Calculated properties

Calculations on SnSiO₄ (Cmmm) (under biaxial strain of -3% in the (001) plane) with DFT-LDA yield an energy relative to the unstrained structure of 26.36 meV/atom and a mean in-plane normal stress in the tension-positive convention of -15.11 GPa.